{"formula": "the reaction Ru(CH2CHCHCH2)(PhEt)* → Ru(CH2CHCHCH2)* + PhEt* on Ru(10-15) precovered with 11.8 H per nm²", "case": "1.69 nm² cell, PhEt: ethylbenzene", "xc": "rev-vdW-DF2", "remark": "this method missed its lab check on clean surfaces' barriers", "E_a,app (from the gas-phase reactant) [eV]": -2.87}
{"formula": "reaction Mo((CH3)3CN)2(N(CH3)2)2* → Mo((CH3)3CN)2(CH3NCH2)(N(CH3)2)* + H* on Mo/Si-terminated tetragonal MoSi2(110)", "xc": "RPBE//rev-vdW-DF2", "E_a,app (from the gas-phase reactant) [eV]": 0.97}
{"formula": "Ir(CH2CHCH2)(CO)3* dissociation to Ir(CH2CCH2)(CO)3* + H* on O/Ir(111) with 7.4 O atoms/nm²", "case": "slab cell with a surface area of 1.61 nm²", "xc": "rev-vdW-DF2", "remark": "this method missed its lab check on clean surfaces' barriers; the barrier may be far too high, as the path may not begin at the reactant's lowest pose", "E_a,app (from the gas-phase reactant) [eV]": -1.76, "TS energy shift, covered minus clean surface, gas-referenced [eV]": 1.71}
{"formula": "elementary step RhCl(CO)2* → RhCl(CO)* + CO* on Rh(211) at an O precoverage of 7.5 nm⁻²", "case": "slab cell with a surface area of 1.07 nm²", "xc": "RPBE//rev-vdW-DF2", "remark": "the barrier may be too high, as the path starts above the reactants' lowest state; the layer rearranges into a higher form than its reference, and a lower one may exist", "E_a,app (from the gas-phase reactant) [eV]": -0.41, "TS energy shift, covered minus clean surface, gas-referenced [eV]": 2.21}
{"formula": "MoF6* dissociation to MoF5* + F* on O/Mo(110) with 10.7 O atoms/nm²", "case": "slab cell with a surface area of 1.12 nm²", "xc": "rev-vdW-DF2", "remark": "this method missed its lab check on clean surfaces' barriers; the layer has a lower arrangement that the search missed; the layer rearranges into a higher form than its reference, and a lower one may exist; any barrier to entering the layer is left out", "E_a,app (from the gas-phase reactant) [eV]": -1.04}
{"formula": "reaction NiCp(NO)* → Ni(Cp)* + NO* on Ni/Si-terminated NiSi(111) precovered with 2.6 N(CH3)2 per nm²", "case": "slab cell with a surface area of 1.16 nm²", "xc": "optB88-vdW//rev-vdW-DF2", "remark": "the same calculation in rev-vdW-DF2 missed its lab check on clean surfaces' barriers; the layer rearranges into a higher form than its reference, and a lower one may exist", "E_a,app (from the gas-phase reactant) [eV]": -1.52, "TS energy shift, covered minus clean surface, gas-referenced [eV]": 1.05}
{"formula": "reaction Cu(hfac)(cod)* → Cu(cyclo[CCH2CH2CHCHCH2CH2CH])(hfac)* + H* on Al-terminated θ-CuAl2(001) precovered with 21.9 Cu per nm²", "case": "1.83 nm² cell, cod: 1,5-cyclooctadiene, hfac: hexafluoroacetylacetonate", "xc": "r2SCAN+rVV10//rev-vdW-DF2", "remark": "the same calculation in rev-vdW-DF2 missed its lab check on clean surfaces' barriers; the surface itself rearranges; counts from the reactant's rearranged layer; the layer is metastable", "E_a,app (from the gas-phase reactant) [eV]": -1.96}
{"formula": "the reaction SiH4* → SiH3* + H* on Si-terminated tetragonal WSi2(112) precovered with 14.5 O per nm²", "case": "1.24 nm² cell", "xc": "optB88-vdW//rev-vdW-DF2", "remark": "the same calculation in rev-vdW-DF2 missed its lab check on clean surfaces' barriers; the layer has a lower arrangement that the search missed; the barrier may be too high, as the path starts above the reactants' lowest state; the surface itself rearranges; the layer rearranges into a higher form than its reference, and a lower one may exist; may include a further rebuilding of the surface", "E_a,app (from the gas-phase reactant) [eV]": 1.95}
{"formula": "the reaction TaF5* → TaF4* + F* on Si-terminated TaSi2(10-12) precovered with 17.7 Ta per nm²", "case": "1.53 nm² cell", "xc": "rev-vdW-DF2", "remark": "this method missed its lab check on clean surfaces' barriers; the layer has a lower arrangement that the search missed; the surface itself rearranges; a lower path, on which other bonds change too, may exist", "E_a,app (from the gas-phase reactant) [eV]": -4.15, "TS energy shift, covered minus clean surface, gas-referenced [eV]": -3.83}
{"formula": "the reaction Si2H6* → SiH3SiH2* + H* on Si-terminated CoSi2(111) precovered with 9.9 Cl per nm²", "case": "1.12 nm² cell", "xc": "optB88-vdW//rev-vdW-DF2", "remark": "the same calculation in rev-vdW-DF2 missed its lab check on clean surfaces' barriers; the layer has a lower arrangement that the search missed; the surface itself rearranges; the layer rearranges into a higher form than its reference, and a lower one may exist; may include a further rebuilding of the surface; a lower path may have been missed", "E_a,app (from the gas-phase reactant) [eV]": 1.47}
{"formula": "MoCl5* dissociation into MoCl4* and Cl* on Si-terminated Mo3Si(110) with 17.7 preadsorbed Mo atoms per nm²", "case": "slab cell with a surface area of 1.35 nm²", "xc": "r2SCAN+rVV10//rev-vdW-DF2", "remark": "the same calculation in rev-vdW-DF2 missed its lab check on clean surfaces' barriers; a reactant or product has no intact minimum; further bonds break past the saddle", "E_a,app (from the gas-phase reactant) [eV]": -8.67}
{"formula": "reaction Ti(N(CH3)2)2Cl2* → Ti(CH3NCH2)(N(CH3)2)Cl2* + H* on Si-terminated C54-TiSi2(111) precovered with 17.6 Ti per nm²", "case": "slab cell with a surface area of 1.36 nm²", "xc": "RPBE//rev-vdW-DF2", "E_a,app (from the gas-phase reactant) [eV]": -1.54, "TS energy shift, covered minus clean surface, gas-referenced [eV]": -3.05}
{"formula": "the reaction SiCl4* → SiCl3* + Cl* on Ru/Si-terminated CsCl-type RuSi(110) precovered with 6.2 Cl per nm²", "case": "0.97 nm² cell", "xc": "RPBE//rev-vdW-DF2", "remark": "the search may have missed a lower arrangement of the layer; DFT didn't follow the whole path", "E_a,app (from the gas-phase reactant) [eV]": 3.10}
{"formula": "reaction AlH3(N(CH3)3)* → AlH3* + N(CH3)3* on Al-terminated Al3Ta(110) precovered with 17.9 Ta per nm²", "case": "slab cell with a surface area of 1.4 nm²", "xc": "RPBE//rev-vdW-DF2", "remark": "further bonds break past the saddle", "E_a,app (from the gas-phase reactant) [eV]": -2.26, "TS energy shift, covered minus clean surface, gas-referenced [eV]": -1.97}